First-principles data

AlCuPtRh (Pmmm)
functional: AM05
cell volume per atom: 13 Å³ per atom

Al₅In₂P₃As₄ (R3m)
functional: SevenNet-0 (machine-learned potential)
cell volume per atom: 24 Å³ per atom